Calculated properties

- LaPd4Sn2 in P42/mnm, (001) surface, 10.6 Å film: DFT-r2SCAN electronic DOS in a window of about ±0.2 eV centered on the Fermi energy 0.745 states/eV per atom
- Ag₈Cu in R3̄, rhombohedral, (0001) surface plane, 6.9 Å film: DFT-PBEsol (remark: doubtful) electronic DOS in a window of about ±0.2 eV centered on the Fermi energy 0.260 states/eV per atom
- WRh₈ in I4/mmm, tetragonal: DFT-r2SCAN ΔH_f -0.15 eV/atom
- Nowotny–Juza LiZnAs: rev-vdW-DF2 calculated band-gap energy 0.51 eV [observed: band gap 1.51 eV]
- WMoGe₂ in P6̄m2, hexagonal, (112̄0) surface plane, 9.5 Å film: optB88-vdW electronic DOS in a window of about ±0.2 eV centered on the Fermi energy 0.515 states/eV per atom
- Sc6IrRh3Cu2 in Cm: DFT-PBEsol V/N 16.3 Å³ per atom
- TiAgIn in C2/m, monoclinic: DFT-PBEsol ΔH_f -0.09 eV/atom
- YPd₈Ga₄ in C2/m, monoclinic, neutral vacancy on the Pd sublattice (V_Pd) (14-fold site), 26-atom cell: DFT-r2SCAN average outward displacement of the defect's nearest neighbors -0.003 Å, largest host-atom relaxation distance 0.080 Å